Calculated properties

Q: What does PET-OMat-S+D3(BJ) (machine-learned potential) give for Na2HfI6 [R-3]?
A: The K_0 is 13 GPa.